First-principles data

Within DD-r2SCANH, CaInAlF6 (P312) is found to have a computed bandgap energy of 7.00 eV.
Within DD-RSH-CAM, Zn5MgSe2Te4 (P3m1) is found to have a computed bandgap energy of 1.91 eV.
Within DSH, ScSF (Pmmn) is found to have a computed bandgap energy of 3.55 eV.
W3HfSe5Te3 (P3m1) was studied in HSE06, where its computed bandgap energy equals 0.00 eV.